Computed values

According to DFT-r2SCAN, MgTi2O5 (magnesium dititanate) (Cmcm) has an electrons per atom (filled shells, Ti 3d) of 2.0, a band centre from the valence band top (filled shells, Ti 3d) of -2.80 eV, an electrons per atom (filled shells, O 2p) of 5.0 and a band centre from the valence band top (filled shells, O 2p) of -2.20 eV. According to r2SCAN+U, CoF6MgTl2 (Fm-3m) has an electrons per atom (filled shells, F 2p) of 5.7 and a band centre from the valence band top (filled shells, F 2p) of -3.41 eV.